r²SCAN predicts that an O atom (bonded to 1 In, 1 Ga and 1 Zn; 3.57 Å from the defect) at an O vacancy holding two H (charge 0; as two H on metals; the missing O was bonded to 2 In and 2 Zn; nearest metals In at 2.0 Å, Zn at 2.2 Å, In at 2.3 Å, Zn at 2.5 Å and Zn at 3.5 Å) in amorphous InGaZnO4 of low density (5.53 g/cm³) (remark: such values missed their lab check; a learned potential made the glass) has an electric quadrupole coupling constant C_Q of the O-17 nucleus of 4.10 MHz and an electric field gradient asymmetry parameter of 0.87.
HSE06 on r²SCAN geometries gives an O atom (bonded to 1 In and 3 Zn; 2.97 Å from the defect) at an O vacancy (charge 0; the missing O was bonded to 4 In; nearest metals In at 1.7 Å, In at 2.2 Å, In at 2.3 Å, In at 2.6 Å and Zn at 3.1 Å) in amorphous In-Zn oxide (In:Zn = 1:1) (remark: such values missed their lab check; a learned potential made the glass; includes a lasting rearrangement of the glass) an electric quadrupole coupling constant C_Q of the O-17 nucleus of 3.15 MHz.
HSE06 on r²SCAN geometries gives an O atom (bonded to 1 Ga and 2 Zn; 2.59 Å from the defect) at interstitial H (charge -1; as a hydroxyl; nearest metals Zn at 2.1 Å, Zn at 2.3 Å, Ga at 2.3 Å, In at 2.7 Å and In at 3.0 Å) in In-Ga-Zn oxide (amorphous, 2:1:1 metal atomic ratio) (remark: such values missed their lab check; a learned potential made the glass; it may ionize in a larger cell; metals trap two of the electrons, and in HSE06 such forms are almost never as stable as charge +1; the sign means little, as η is near 1) an electric quadrupole coupling constant C_Q of the O-17 nucleus of 4.85 MHz.
r²SCAN predicts that an O atom (bonded to 1 In and 3 Zn; 3.19 Å from the defect) at an O vacancy holding two H (charge +2; as one H on metal and a hydroxyl; the missing O was bonded to 1 In and 3 Zn; nearest metals Zn at 1.9 Å, Zn at 1.9 Å, In at 2.4 Å, Zn at 2.5 Å and Zn at 3.0 Å) in a-InZnO (In:Zn = 1:3) (remark: such values missed their lab check; a learned potential made the glass) has an electric quadrupole coupling constant C_Q of the O-17 nucleus of 1.60 MHz and an electric field gradient asymmetry parameter of 0.67.
HSE06 on r²SCAN geometries predicts that an O atom (bonded to 3 In; 2.73 Å from the defect) at an O vacancy holding two H (charge 0; as two H on metals; the missing O was bonded to 4 In; nearest metals In at 2.2 Å, In at 2.2 Å, In at 2.2 Å, In at 2.3 Å and In at 3.7 Å) in In-Ga-Zn oxide (amorphous, 4:1:1 metal atomic ratio) (remark: such values missed their lab check; a learned potential made the glass; includes a lasting rearrangement of the glass) has an electric quadrupole coupling constant C_Q of the O-17 nucleus of 5.36 MHz.
HSE06 on r²SCAN geometries predicts that an O atom (bonded to 4 In at 2.08 to 2.29 Å) in amorphous In₂O₃ (a-In₂O₃) (defect-free quenched configuration #4) (remark: such values missed their lab check; a learned potential made the glass) has an electric quadrupole coupling constant C_Q of the O-17 nucleus of -3.00 MHz.
HSE06 on r²SCAN geometries gives an O atom (bonded to 1 Ga and 2 Zn at 1.82 to 1.95 Å) in In-Ga-Zn oxide (amorphous, 5:1:3 metal atomic ratio) (defect-free quenched configuration #3) (remark: such values missed their lab check; a learned potential made the glass) an electric quadrupole coupling constant C_Q of the O-17 nucleus of -3.32 MHz.
LAK on r²SCAN geometries gives an O atom (bonded to 3 Ga; 2.70 Å from the defect) at interstitial H (charge -1; as a hydroxyl; nearest metals Ga at 2.4 Å, Ga at 2.7 Å, Ga at 3.6 Å, Ga at 3.7 Å and Ga at 3.7 Å) in amorphous Ga2O3 (remark: such values missed their lab check; a learned potential made the glass; metals trap two of the electrons, and in HSE06 such forms are almost never as stable as charge +1) an electric quadrupole coupling constant C_Q of the O-17 nucleus of 3.20 MHz.
HSE06 on r²SCAN geometries predicts that an O atom (neighbours Zn at 1.88 Å (which has 4 O), Zn at 1.90 Å (4 O), Zn at 1.95 Å (4 O); 2.34 Å from the defect) at interstitial H (charge -1; as H on metal; nearest metals Ga at 1.6 Å, Zn at 2.0 Å, In at 2.7 Å, Zn at 3.0 Å and Zn at 3.3 Å) in In-Ga-Zn oxide (amorphous, 4:2:3 metal atomic ratio) (remark: such values missed their lab check; a learned potential made the glass; usually not the lowest form at this charge) has an electric quadrupole coupling constant C_Q of the O-17 nucleus of -4.02 MHz and an electric field gradient asymmetry parameter of 0.81.
r²SCAN predicts that an O atom (bonded to 1 In and 3 Zn; 3.85 Å from the defect) at interstitial H (charge +1; as a hydroxyl; nearest metals Zn at 2.3 Å, In at 2.6 Å, In at 2.6 Å, Zn at 2.6 Å and In at 2.9 Å) in a-InZnO (In:Zn = 2:1) (remark: such values missed their lab check; a learned potential made the glass) has an electric quadrupole coupling constant C_Q of the O-17 nucleus of -2.77 MHz and an electric field gradient asymmetry parameter of 0.17.
LAK on r²SCAN geometries gives an O atom (bonded to 1 In and 2 Ga; 3.11 Å from the defect) at interstitial H (charge -1; as H on metal; nearest metals In at 1.9 Å, In at 2.3 Å, In at 2.7 Å, In at 3.2 Å and Ga at 3.4 Å) in a-InGaO (In:Ga = 1:1) (remark: such values missed their lab check; a learned potential made the glass; usually not the lowest form at this charge) an electric quadrupole coupling constant C_Q of the O-17 nucleus of 6.00 MHz.
LAK on r²SCAN geometries predicts that an O atom (bonded to 3 In and 1 Zn; 2.93 Å from the defect) at an O vacancy (charge 0; the missing O was bonded to 4 In; nearest metals In at 2.1 Å, In at 2.2 Å, In at 2.6 Å, In at 2.7 Å and Zn at 3.3 Å) in a-InZnO (In:Zn = 5:1) (remark: such values missed their lab check; a learned potential made the glass; the structure isn't a minimum in HSE06) has an electric quadrupole coupling constant C_Q of the O-17 nucleus of 2.72 MHz.
r²SCAN predicts that an O atom (bonded to 4 Zn; 3.82 Å from the defect) at interstitial H (charge -1; as H on metal; nearest metals Zn at 1.7 Å, Zn at 1.7 Å, Zn at 2.8 Å, Ga at 2.8 Å and Zn at 3.1 Å) in a-GaZnO (Ga:Zn = 1:2) (remark: such values missed their lab check; a learned potential made the glass; usually not the lowest form at this charge) has an electric quadrupole coupling constant C_Q of the O-17 nucleus of 2.46 MHz and an electric field gradient asymmetry parameter of 0.54.
HSE06 on r²SCAN geometries gives an O atom (bonded to 1 In, 1 Ga and 2 Zn; 3.20 Å from the defect) at an O vacancy holding one H (charge +1; as H on metal; the missing O was bonded to 1 In, 1 Ga and 2 Zn; nearest metals In at 2.0 Å, Zn at 2.3 Å, Zn at 2.4 Å, Ga at 2.7 Å and Zn at 3.5 Å) in In-Ga-Zn oxide (amorphous, 1:1:2 metal atomic ratio) (remark: such values missed their lab check; a learned potential made the glass; includes a lasting rearrangement of the glass) an electric quadrupole coupling constant C_Q of the O-17 nucleus of 3.24 MHz.
HSE06 on r²SCAN geometries gives an O atom (bonded to 1 In, 1 Ga and 1 Zn; 2.75 Å from the defect) at an O vacancy holding two H (charge +2; as one H on metal and a hydroxyl; the missing O was bonded to 1 In, 1 Ga and 2 Zn; nearest metals Ga at 1.9 Å, Zn at 2.0 Å, Zn at 2.2 Å, In at 3.1 Å and Ga at 3.5 Å) in In-Ga-Zn oxide (amorphous, 1:3:6 metal atomic ratio) (remark: such values missed their lab check; a learned potential made the glass) an electric quadrupole coupling constant C_Q of the O-17 nucleus of 4.44 MHz.
LAK on r²SCAN geometries predicts that an O atom (bonded to 1 In and 3 Zn; 3.94 Å from the defect) at interstitial H (charge -1; as a hydroxyl; nearest metals Zn at 2.5 Å, Zn at 2.5 Å, Zn at 2.6 Å, Zn at 2.6 Å and In at 2.7 Å) in a-InZnO (In:Zn = 1:2) (remark: such values missed their lab check; a learned potential made the glass; it may ionize in a larger cell; metals trap two of the electrons, and in HSE06 such forms are almost never as stable as charge +1; the sign means little, as η is near 1) has an electric quadrupole coupling constant C_Q of the O-17 nucleus of 2.15 MHz.